Computed values

Task: estimate the r²SCAN result for AlCuS2 (space group P3m1).
Answer: G-modulus 39 GPa and Young's modulus (Y) 104 GPa

Q: What does r²SCAN give for cubic Cu2S (non-spin-polarized)?
A: The G-modulus is 23 GPa and the Young's modulus (Y) is 64 GPa.

Task: estimate the r²SCAN result for LiLuSn (space group F-43m).
Answer: G-modulus 39 GPa and Young's modulus (Y) 94 GPa

Task: estimate the r²SCAN result for HfLiS3Sc (space group P3m1).
Answer: G-modulus 49 GPa and Young's modulus (Y) 121 GPa